1. silica (SiO2) in No. 82, neutral point defect v_O (site 1 of 2), 36-atom cell, O-rich: SevenNet-l3i5 (machine-learned potential) (remark: doubtful) defect formation enthalpy ΔH_f 5.3 eV
2. MnNiP in P-62m, Cu substituting for Ni, 16.7% Cu: r2SCAN (remark: doubtful: the average over energy may be far from the value at the Fermi level itself, and can even change the other way) DOS spin polarization near E_F -25.06 %
3. AlGa5Se6, nanosheet: LAK (remark: doubtful) electron affinity (EA) 3.4 eV
4. ordered Sn0.5Ge0.5O2 (001) in No. 113, 18.3 Å film: PBE+D3(BJ) electron affinity (EA) 5.6 eV
5. ordered W0.5Mo0.5N in No. 156, neutral point defect C_i, 36-atom cell, from the pure elements: r2SCAN defect formation enthalpy ΔH_f 0.6 eV
6. NiFe, film with its surfaces parallel to the (101) planes, about 10 Å thick ({111} on the underlying cubic axes): r2SCAN magnetization M 1.8 μ_B/atom
7. InGaSbAs in No. 156, neutral point defect As_Ga, 36-atom cell: PBE (remark: doubtful) net spin magnetization integrated over the cell 0.229 μ_B, maximum spin magnetic moment on a single atom 0.016 μ_B
8. Ti3VSi2C2 in No. 156, neutral point defect Va_C (next to 6 Ti), 32-atom cell, from the pure elements: SevenNet-l3i5 (machine-learned potential) defect formation enthalpy ΔH_f 2.3 eV
9. Mg4ZrGeO8 in No. 82: rigid-ion Morse (force field) polycrystalline shear modulus in the Voigt-Reuss-Hill approximation 12.06 GPa, Hill-averaged Young's modulus 33.74 GPa, maximum zone-centre phonon frequency ω_max of the modelled cell 886.7 1/cm, Poisson's ratio (Voigt–Reuss–Hill average) 0.398
10. RuIr2NiAl4 in No. 166: SevenNet-0 (machine-learned potential) atomic volume 13 Å3/atom
11. CoCuRh4O8 in No. 216: r2SCAN+rVV10 magnetization M 0.3 μ_B/atom
12. ordered Hf0.5Zr0.5N (110) in No. 123, 9.0 Å film: PBE electronic density of states near the Fermi level (within about 0.2 eV) 0.422 states/eV per atom